First-principles data

compound; space group; case; functional; remark; result
TiNi2Cu; Pmmn; r2SCAN structure, axes a < c < b; LAK; -; "ballistic conductance per area (across the (001) plane) 0.440 ×10¹⁵ S/m²; ballistic conductance per area (across the (100) plane) 0.774 ×10¹⁵ S/m²; ballistic conductance per area (across the (010) plane) 0.726 ×10¹⁵ S/m²; ballistic conductance per area (across the (110) plane) 0.703 ×10¹⁵ S/m²; ballistic conductance per area (across the (101) plane) 0.625 ×10¹⁵ S/m²; ballistic conductance per area (across the (011) plane) 0.552 ×10¹⁵ S/m²"
tetragonal rutile stannic oxide; -; Mg(Sn), charge +1, spin 3/2, about Cs symmetry, nucleus: Mg with 6 O at 1.96 to 2.22 Å, part of the defect, 2.18 Å from the atom with the most spin; r2SCAN on HSE06 geometries; "a lower, rearranged state exists; the ground state is unsure"; "quadrupole coupling eQVzz/h of ²⁵Mg 7.69 MHz; net spin on the atom (in its Voronoi cell) -0.013 electrons"
CH3C(CH3)NH on the mixed cobalt/silicon-terminated CoSi (100) surface; -; -; rev-vdW-DF2; this method missed its lab check; "adsorption energy (negative if bound) -1.74 eV; formation energy (against CH4(g), NH3(g) and H2(g)) 1.38 eV"
gas-phase reaction CH3Br → CH3 + Br; -; -; ωB97M(2)//PBE0-D3(BJ); -; bond dissociation enthalpy at 298 K 293.0 kJ/mol
silanol-terminated SiO2 (α-cristobalite, (101) face) with 4.9 single ≡Si–OH sites per nm²; -; "C atom (in C4H11NSi; bonded to 2 H and N) of the adsorbed product of the step O-SiMe2(NMe2)* + H → O-SiMe2(NMeCH2)* + H2 (earlier: SiMe2(NMe2)2 binds at O-H and loses NMe2 as HNMe2), coverage 0.61 per nm²"; r2SCAN ΔSCF on r2SCAN+rVV10 geometries; "its lab check passed, but had no case like this; the product may have lower forms; about the mean of a spin-split line"; core-level C 1s binding energy (from the vacuum level of the adsorbate-free surface, calibrated to one measured line) 290.58 eV
InGaZnO4 in the amorphous state; -; "Zn atom (bonded to 4 O; 2.73 Å from the defect) at interstitial H (charge -1; as H on metal; nearest metals Zn at 1.7 Å, Ga at 1.7 Å, Zn at 2.7 Å, Ga at 3.2 Å and Ga at 3.2 Å)"; HSE06 on r2SCAN geometries; "such values missed their lab check; a learned potential made the glass; usually not the lowest form at this charge"; quadrupole coupling C_Q of ⁶⁷Zn -21.8 MHz
the 180° domain wall on (100) in polar orthorhombic (Pca21) HfO2; -; with the tetragonal pattern kept and the polar layers in register; RPA@r2SCAN on r2SCAN+rVV10 geometries; "not checked against measurements; in a short cell, with convergence untested"; "wall energy 269 mJ/m²; barrier for the whole wall to move one step (with oxygen staying in its cation tetrahedron) 115.0 mJ/m²"
LuNi; Pnma; r2SCAN structure, axes b < c < a; HSE06; -; mean Fermi velocity 5.90 ×10⁵ m/s